Within HSE06 on r²SCAN geometries, an In atom (bonded to 5 O; 2.89 Å from the defect) at interstitial H (charge -1; as H on metal; nearest metals Zn at 1.7 Å, In at 2.1 Å, Zn at 2.9 Å, In at 2.9 Å and Ga at 3.3 Å) in a-InGaZnO₄ at a low density of 4.75 g/cm³ (remark: such values missed their lab check, which had only other elements; a learned potential made the glass; usually not the lowest form at this charge) is found to have a ¹¹⁵In C_Q of -292 MHz.
Within HSE06 on r²SCAN geometries, an In atom (bonded to 5 O at 2.06 to 2.25 Å) in am-In₂O₃ (defect-free, quenched sample 4) (remark: such values missed their lab check, which had only other elements; a learned potential made the glass) is found to have a ¹¹⁵In C_Q of 278 MHz.
Within HSE06 on r²SCAN geometries, an In atom (bonded to 6 O at 2.10 to 2.34 Å) in a-InGaZnO (In:Ga:Zn = 2:1:1) (defect-free, quenched sample 2) (remark: such values missed their lab check, which had only other elements; a learned potential made the glass) is found to have a ¹¹⁵In C_Q of -109 MHz.
An In atom (bonded to 5 O at 2.06 to 2.19 Å) in a-InGaZnO (In:Ga:Zn = 3:1:1) (defect-free, quenched sample 1) was studied in LAK on r²SCAN geometries (remark: such values missed their lab check, which had only other elements; a learned potential made the glass; the sign means little, as η is near 1), where its ¹¹⁵In C_Q equals -101 MHz.
Within r2SCAN, an In atom (bonded to 5 O; 3.28 Å from the defect) at interstitial H (charge +1; as a hydroxyl; nearest metals Ga at 2.5 Å, Ga at 2.6 Å, In at 2.9 Å, In at 3.3 Å and Zn at 3.5 Å) in a-InGaZnO (In:Ga:Zn = 1:3:2) (remark: such values missed their lab check, which had only other elements; a learned potential made the glass; the sign means little, as η is near 1) is found to have a ¹¹⁵In C_Q of 213 MHz and an electric field gradient asymmetry parameter of 0.93.
Within HSE06 on r²SCAN geometries, an In atom (bonded to 5 O; 3.82 Å from the defect) at an O vacancy (charge +2; the missing O was bonded to 3 In and 2 Zn; nearest metals In at 2.0 Å, In at 2.4 Å, Zn at 2.5 Å, Zn at 2.7 Å and In at 2.7 Å) in amorphous In-Zn oxide (In:Zn = 1:1) (remark: such values missed their lab check, which had only other elements; a learned potential made the glass) is found to have a ¹¹⁵In C_Q of -469 MHz.
An In atom (bonded to 5 O; 2.09 Å from the defect) at an O vacancy (charge +2; the missing O was bonded to 4 In; nearest metals In at 2.1 Å, In at 2.3 Å, In at 2.7 Å, In at 2.9 Å and In at 3.2 Å) in a-InGaZnO (In:Ga:Zn = 10:1:1) was studied in r2SCAN (remark: such values missed their lab check, which had only other elements; a learned potential made the glass), where its ¹¹⁵In C_Q equals 295 MHz and its electric field gradient asymmetry parameter equals 0.56.
Within LAK on r²SCAN geometries, an In atom (bonded to 6 O at 2.07 to 2.55 Å) in a-InGaZnO (In:Ga:Zn = 3:1:2) (defect-free, quenched sample 1) (remark: such values missed their lab check, which had only other elements; a learned potential made the glass) is found to have a ¹¹⁵In C_Q of -336 MHz.
Within HSE06 on r²SCAN geometries, an In atom (with a share of the trapped electrons; neighbours O at 2.09, 2.19, 2.29 and 2.38 Å; nearest metal In at 2.87 Å; 1.55 Å from the defect) at an O vacancy (charge 0; the missing O was bonded to 2 In and 1 Ga; nearest metals In at 1.6 Å, In at 1.8 Å, Ga at 2.2 Å, Ga at 3.6 Å and Ga at 3.7 Å) in amorphous ternary oxide containing indium and gallium in a mole ratio of 1 to 1 (remark: such values missed their lab check, which had only other elements; a learned potential made the glass) is found to have a ¹¹⁵In C_Q of -288 MHz and an electric field gradient asymmetry parameter of 0.42.
An In atom (bonded to 5 O at 2.08 to 2.19 Å) in amorphous ternary oxide containing indium and zinc in a mole ratio of 1 to 3 (defect-free, quenched sample 1) was studied in r²SCAN with semicore states (remark: such values missed their lab check, which had only other elements; a learned potential made the glass), where its ¹¹⁵In C_Q equals 270 MHz.
Within HSE06 on r²SCAN geometries, an In atom (bonded to 6 O; 3.47 Å from the defect) at interstitial H (charge -1; as a hydroxyl; nearest metals In at 2.6 Å, In at 2.8 Å, Zn at 2.8 Å, In at 2.9 Å and Zn at 3.0 Å) in a-InGaZnO (In:Ga:Zn = 4:2:3) (remark: such values missed their lab check, which had only other elements; a learned potential made the glass; it may ionize in a larger cell; metals trap two of the electrons, and in HSE06 such forms are almost never as stable as charge +1) is found to have a ¹¹⁵In C_Q of -207 MHz.
An In atom (bonded to 6 O at 2.07 to 2.41 Å) in a-InGaZnO (In:Ga:Zn = 3:2:1) (defect-free, quenched sample 2) was studied in HSE06 on r²SCAN geometries (remark: such values missed their lab check, which had only other elements; a learned potential made the glass), where its ¹¹⁵In C_Q equals 286 MHz.